Simulation summary

Mg3Cd3Se5Te in P3m1, As substituting for Se (site 5 of 5), 1 in 20 by MS0 (remark: doubtful: it includes the strain energy of another functional's geometry) -> substitution energy 2.92 eV